Crystal  Method  Remark  Energy change on segregation from the lowest-energy site in bulk Cu (negative if energetically favourable) [eV]
Cl diffusion along the Σ13 (320)[001] symmetric tilt grain boundary in fcc Cu  RPBE  the same calculation in r2SCAN missed its lab check  -1.11